Simulation summary

crystal; system; functional; remark; smallest of the three pseudocubic lattice parameters [Å]; pseudocubic lattice parameter bpc, with apc ≤ bpc ≤ cpc [Å]; longest pseudocubic lattice constant [Å]
t-phase Hf0.5Zr0.5O2 (P42/nmc) with 6.25% Y (cation-site basis) and 1.56% compensating O vacancies (O-site basis); lattice-matched to the polar phase's (001) plane under -1% biaxial strain, own minimum-energy orientation, cation disorder from a single Hf15Zr15Y2O63 SQS; LDA; not checked against measurements; 4.962; 5.049; 5.155
t-ZrO2 (space group P42/nmc) co-doped with 6.25% Gd and 3.12% Si on cation sites plus 1.56% compensating V_O per O site; 0 GPa, Zr29Gd2SiO63 quasirandom supercell, single configuration; HSE; not checked against measurements; 5.097; 5.097; 5.176
Te-doped monoclinic ZrO2 (P21/c) with 6.25% of cation sites substituted; 0 GPa, Zr30Te2O64 quasirandom supercell, single configuration; HSE; not checked against measurements; 5.170; 5.204; 5.349
Gd-substituted m-phase ZrO2 (P21/c) with a Gd cation fraction of 6.25% and a compensating O-vacancy fraction of 1.56%; lattice-matched to the polar phase's (111) plane under +2% biaxial strain, own minimum-energy orientation, cation disorder from a single Zr30Gd2O63 SQS; r²SCAN+rVV10; not checked against measurements; 5.016; 5.154; 5.353
monoclinic HfO2, space group P21/c, anion-doped with nitrogen (3.12% of anion sites) and containing 1.56% compensating oxygen vacancies; lattice-matched to the (111) plane of the polar phase at +2% biaxial strain, in its own lowest-energy orientation, Hf32O61N2 supercell; r²SCAN+rVV10; not checked against measurements; 4.941; 5.107; 5.297
Al/V co-substituted ZrO2 (monoclinic, P21/c) with cation fractions of 6.25% and 6.25%, respectively; 0 GPa, Zr28Al2V2O64 quasirandom supercell, single configuration; LDA; not checked against measurements; 5.049; 5.109; 5.258
Sb-substituted m-phase Hf0.5Zr0.5O2 (P21/c) with a Sb cation fraction of 18.8% and a compensating O-vacancy fraction of 4.69%; 0 GPa, Hf13Zr13Sb6O61 quasirandom supercell, single configuration; LDA; not checked against measurements; 5.137; 5.148; 5.333
P42/nmc-phase Hf0.75Zr0.25O2 with 1.56% O-site vacancies left uncompensated; 0 GPa, Hf24Zr8O63 quasirandom supercell, single configuration; LDA; not checked against measurements; 5.008; 5.008; 5.101
La-substituted m-phase HfO2 (P21/c) with a La cation fraction of 18.8% and a compensating O-vacancy fraction of 4.69%; 0 GPa, Hf26La6O61 quasirandom supercell, single configuration; r²SCAN+rVV10; not checked against measurements; 5.203; 5.265; 5.341
co-substituted antipolar Pbca-HfO2 with La at a cation fraction of 12.5% and F at an anion fraction of 6.25%; 0 GPa, Hf28La4O60F4 quasirandom supercell, single configuration; r²SCAN+rVV10; not checked against measurements; 5.091; 5.152; 5.284
monoclinic (P21/c) Hf0.5Zr0.5O2 with Si on 6.25% of the cation sites; clamped to the polar phase's (111) plane at +3% biaxial strain, in its own lowest orientation, one quasi-random Hf15Zr15Si2O64 cell; r²SCAN; not checked against measurements; 5.001; 5.215; 5.281
monoclinic (P21/c) ZrO2 with Y on 6.25% of the cation sites and Nb on 6.25% of the cation sites; clamped to the polar phase's (001) plane at -2% biaxial strain, in its own lowest orientation, one quasi-random Zr28Y2Nb2O64 cell; r²SCAN; not checked against measurements; 4.979; 5.187; 5.406
antipolar orthorhombic (Pbca) ZrO2 with La on 12.5% of the cation sites, Ti on 6.25% of the cation sites and compensating vacancies on 3.12% of the O sites; stress-free, one quasi-random Zr26La4Ti2O62 cell; r²SCAN+rVV10; not checked against measurements; 5.094; 5.170; 5.296
Sc-substituted m-phase HfO2 (P21/c) with a Sc cation fraction of 6.25% and a compensating O-vacancy fraction of 1.56%; lattice-matched to the polar phase's (111) plane under -1% biaxial strain, own minimum-energy orientation, cation disorder from a single Hf30Sc2O63 SQS; r²SCAN+rVV10; "not checked against measurements; the monoclinic phase is strongly distorted"; 5.037; 5.148; 5.347
non-polar orthorhombic (Pbcn) HfO2 with Al on 12.5% of the cation sites and compensating vacancies on 3.12% of the O sites, with the dopants filling adjacent cation planes in turn, normal to the polar phase's b axis; no external stress, supercell composition Hf28Al4O62; r²SCAN; not checked against measurements; 4.841; 5.212; 5.654
monoclinic (P21/c) ZrO2 with Y on 12.5% of the cation sites, Ti on 6.25% of the cation sites and compensating vacancies on 3.12% of the O sites; stress-free, one quasi-random Zr26Y4Ti2O62 cell; LDA; not checked against measurements; 5.124; 5.192; 5.230
antipolar orthorhombic (Pbca) HfO2 doped with 12.5 cat.% Si; 0 GPa, Hf28Si4O64 quasirandom supercell, single configuration; GGA-PBEsol; not checked against measurements; 4.971; 5.047; 5.136
antipolar orthorhombic (Pbca) Hf0.5Zr0.5O2 doped with 6.25 cat.% Ge; lattice-matched to the polar phase's (111) plane under +2% biaxial strain, own minimum-energy orientation, cation disorder from a single Hf15Zr15Ge2O64 SQS; r²SCAN+rVV10; not checked against measurements; 5.058; 5.079; 5.273
co-substituted antipolar Pbca-HfO2 with Nb at a cation fraction of 12.5% and N at an anion fraction of 6.25%; 0 GPa, Hf28Nb4O60N4 quasirandom supercell, single configuration; r²SCAN; not checked against measurements; 4.989; 5.055; 5.220
Sc/Nb co-doped orthorhombic Pbcn Hf0.5Zr0.5O2 with 12.5% Sc and 12.5% Nb on the cation sites; 0 GPa, Hf12Zr12Sc4Nb4O64 quasirandom supercell, single configuration; r²SCAN+rVV10; not checked against measurements; 4.908; 5.188; 5.696
polar Pca2₁ phase of ZrO2 with 6.25 cat.% Si; lattice-matched to the polar phase's (001) plane under 0% biaxial strain, own minimum-energy orientation, cation disorder from a single Zr30Si2O64 SQS; r²SCAN+rVV10; not checked against measurements; 5.049; 5.053; 5.306
antipolar orthorhombic (Pbca) Hf0.5Zr0.5O2 with N on 3.12% of the anion sites and compensating vacancies on 1.56% of the O sites; stress-free, one quasi-random Hf16Zr16O61N2 cell; GGA-PBEsol; not checked against measurements; 5.013; 5.078; 5.229
tetragonal (P42/nmc) ZrO2 with Ge on 6.25% of the cation sites; clamped to the polar phase's (001) plane at 0% biaxial strain, in its own lowest orientation, one quasi-random Zr30Ge2O64 cell; GGA-PBEsol; not checked against measurements; 5.033; 5.057; 5.279
B-doped Pbcn HfO2 (6.25 cat.% B) with compensating O vacancies on 1.56% of O sites; 0 GPa, Hf30B2O63 quasirandom supercell, single configuration; GGA-PBEsol; not checked against measurements; 4.892; 5.175; 5.711
tetragonal (P42/nmc) Hf0.5Zr0.5O2; clamped to the polar phase's (001) plane at -3% biaxial strain, in its own lowest orientation, one quasi-random Hf16Zr16O64 cell; r²SCAN+rVV10; not checked against measurements; 4.889; 5.093; 5.235
HfO2:Al (Pca2₁, 6.25% cation-site substitution, 1.56% of O sites vacant for charge balance); lattice-matched to the polar phase's (111) plane under 0% biaxial strain, own minimum-energy orientation, cation disorder from a single Hf30Al2O63 SQS; LDA; not checked against measurements; 4.961; 4.976; 5.167
monoclinic (P21/c) ZrO2 with La on 6.25% of the cation sites and F on 3.12% of the anion sites; stress-free, one quasi-random Zr30La2O62F2 cell; LDA; not checked against measurements; 5.132; 5.217; 5.265
defective monoclinic Hf0.5Zr0.5O2 (P21/c) containing non-charge-compensated O vacancies, 1.56% of O sites; lattice-matched to the polar phase's (111) plane under 0% biaxial strain, own minimum-energy orientation, cation disorder from a single Hf16Zr16O63 SQS; r²SCAN; "not checked against measurements; the monoclinic phase is strongly distorted"; 5.082; 5.193; 5.414
tetragonal (P42/nmc) Hf0.5Zr0.5O2 with Be on 3.12% of the cation sites and compensating vacancies on 1.56% of the O sites; stress-free, one quasi-random Zr16Hf15BeO63 cell; r²SCAN+rVV10; not checked against measurements; 5.066; 5.068; 5.187
antipolar orthorhombic (Pbca) HfO2; clamped to the polar phase's (111) plane at +1% biaxial strain, in its own lowest orientation; r²SCAN; not checked against measurements; 5.037; 5.081; 5.257
Lu:Hf0.5Zr0.5O2 in the antipolar Pbca phase, 6.25 cation% Lu, with compensating V_O on 1.56% of O sites; 0 GPa, Hf15Zr15Lu2O63 quasirandom supercell, single configuration; r²SCAN+rVV10; not checked against measurements; 5.024; 5.089; 5.246
tetragonal P42/nmc ZrO2; coherent with the (111) plane of the polar phase at -3% biaxial strain, in its own most stable orientation; r²SCAN+rVV10; "not checked against measurements; the tetragonal cell is distorted, and is tetragonal only on average"; 5.129; 5.149; 5.345